Simulation summary

r2SCAN gives Sr2Ca3Ni2 (space group C2/m) (on the lattice of Sr2Ca3Pt2) an elastic Debye temperature of 212.2 K.
PBEsol gives AuCo$_2$Sn$_2$ (space group Pmma) a density of states within about 0.2 eV of the Fermi level of 0.658 states/eV per atom, a spin polarisation near the Fermi level of -16.44 % and a largest spin moment on one atom of 0.359 μB.
HSE06 gives CdZn5SSe5 (space group P3m1) a volume of 23.5 Å³ per atom.
r2SCAN predicts that In$_2$Pb (space group Fm-3m) has a density of 7.374 g/cm³, a mean distance to the nearest neighbour of 3.173 Å, a lattice constant a of 7.328 Å and a mean distance from the In site to its 4 nearest neighbours of 3.173 Å.